When the band of the Mo-O stretch of O bonded to Hf and Mo (one mode per cell) at the reacting site after the step O-H* + MoO2Cl2 → O-MoO2Cl* + HCl on hydroxylated monoclinic HfO$_{2}$(001) (bridging OH density 7.6 nm⁻²) (computational cell 1.1 nm² in area) is calculated with r2SCAN+rVV10 (remark: the product may have lower forms), the average length of the stretching bonds is 1.749 Å and the longitudinal interatomic force constant (Cartesian IFC) of the bond is 35.1 eV/Å².

We ran rev-vdW-DF2 on the band of the Mo-O stretch of O bonded to Mo and W (mixed with the W-O stretch of O bonded to Mo and W; one mode per cell) at the reacting site before the step MoO2Cl* → MoO2* + Cl* (earlier: MoO2Cl2 dissociates at its bond to Cl) on W(110) with no preadsorbed species (computational cell 1.1 nm² in area) (remark: other bonds also changed, which the equation doesn't show) and found that its average length of the stretching bonds is 1.876 Å.

When the band of the antisymmetric C-H stretch of CH3 bonded to Si (4 modes per cell) at the reacting site after the step O-H* + SiMe3(NEt2) → O-SiMe2(NEt2)* + CH4 on OH-terminated amorphous SiO$_{2}$ (4.1 OH nm⁻²) (computational cell 1.5 nm² in area) is calculated with GGA-PBEsol (remark: one small patch, and a learned potential made the glass; the product may have lower forms), the average length of the stretching bonds is 1.103 Å.

When the band of the S-H stretch of weakly hydrogen-bonded SH bonded to Ge (3 modes per cell) on Ge(100)-(2×1) surface made up of H–Ge–Ge–SH dimers with all SH groups on one side of the row (computational cell 1.3 nm² in area) is calculated with r2SCAN+rVV10, the average length of the stretching bonds is 1.348 Å, the longitudinal interatomic force constant (Cartesian IFC) of the bond is 24.2 eV/Å² and the H···S hydrogen bond distance is 2.80 Å.

When the band of the antisymmetric C-H stretch of CH3 bonded to N (the higher in wavenumber of 2 such; 2 modes per cell) at the reacting site before the step N-Hf(NH2)(NMe2)2* + NH3 → N-Hf(NH2)2(NMe2)* + HNMe2 (earlier: Hf(NMe2)4 binds at N-H and loses NMe2 as HNMe2, then NH3 replaces the grafted group's NMe2 with NH2, releasing HNMe2) on β-Si$_{3}$N$_{4}$(0001) with surface densities of 6.0 nm⁻² for NH$_{2}$ and 6.0 nm⁻² for NH (computational cell 1.5 nm² in area) is calculated with GGA-PBEsol, the average length of the stretching bonds is 1.105 Å.

We ran GGA-PBEsol on the band of the Mo-O stretch of O bonded to Mo (one mode per cell) at the reacting site after the step MoO2Cl* → MoO2* + Cl* (earlier: MoO2Cl2 dissociates at its bond to Cl) on Rh(111) with no preadsorbed species (computational cell 1.0 nm² in area) (remark: the product may have lower forms) and found that its average length of the stretching bonds is 1.698 Å.

When the band of the C-H stretch of CH bonded to two C and Ir (the lower in wavenumber of 2 such; one mode per cell) at the reacting site after the step RuCp2 → Ru(C5H5)* + C5H5* on Ir(111) with no preadsorbed species (computational cell 1.0 nm² in area) is calculated with r2SCAN+rVV10 (remark: the product may have lower forms), the average length of the stretching bonds is 1.090 Å and the longitudinal interatomic force constant (Cartesian IFC) of the bond is 31.1 eV/Å².

We ran rev-vdW-DF2 on the band of the symmetric Si-C stretch of CH3 bonded to Si (mixed with the symmetric Si-O stretch of O bonded to two Si; one mode per cell) at the reacting site after the step O-H* + SiMe3(NMe2) → O-SiMe3* + HNMe2 on Si(100)-(2×1) surface made up of H–Si–Si–OH dimers with all OH groups on one side of the row (computational cell 1.2 nm² in area) (remark: the product may have lower forms) and found that its average length of the stretching bonds is 1.872 Å.

We ran GGA-PBEsol on the band of the antisymmetric C-H stretch of CH3 bonded to O (2 modes per cell) at the reacting site after the step MeOH → OMe* + H* (MeOH dissociates at a bond to H) on Ru(0001), with a quarter layer of O in hcp hollows (2×2) (1.0 nm² cell) (remark: the product may have lower forms) and found that its average length of the stretching bonds is 1.103 Å.

We ran r2SCAN+rVV10 on the band of the C-H stretch of CH3 bonded to three Mo (one mode per cell) at the reacting site after the step GaMe3 → GaMe2* + Me* on Mo(110) with no preadsorbed species (computational cell 1.1 nm² in area) (remark: the product may have lower forms) and found that its average length of the stretching bonds is 1.107 Å and its longitudinal interatomic force constant (Cartesian IFC) of the bond is 26.6 eV/Å².

We ran GGA-PBEsol on the band of the symmetric C-H stretch of CH3 bonded to Si (3 modes per cell) at the reacting site after the step O-H* + SiMe3(NMe2) → O-SiMe3* + HNMe2 on amorphous InGaZnO4 with 6.9 OH per nm² (1.2 nm² cell) (remark: one small patch, and a learned potential made the glass; the product may have lower forms) and found that its average length of the stretching bonds is 1.105 Å.

We ran r2SCAN+rVV10 on the band of the antisymmetric Al-O stretch of OH bonded to three Al (7 modes per cell) on chlorinated α-Al2O3(0001), with 5.1 terminal Cl and 5.1 bridging OH per nm² (computational cell 1.4 nm² in area) and found that its average length of the stretching bonds is 1.842 Å and its longitudinal interatomic force constant (Cartesian IFC) of the bond is 8.9 eV/Å².